formula  space group  method  result
NaLi2VO4  I-42m  r2SCAN+rVV10  volume 11.0 Å³ per atom
Nd2SbTe3  P2_1/m  r2SCAN+rVV10  spin polarisation of the current, negative for the minority spin 0.0 %; root-mean-square Fermi velocity 12.75 10⁵ m/s; lowest plasma frequency of any direction 0.58 eV; resistivity times mean free path 33.9 10⁻¹⁶ Ω m²; resistivity times mean free path, along the best axis 22.6 10⁻¹⁶ Ω m²; highest plasma frequency of any direction 5.31 eV
In2BN  Pma2  r2SCAN+rVV10  calculated band gap 0.00 eV
SrAl2Se4  Cccm  r2SCAN meta-GGA  static dielectric constant 8.8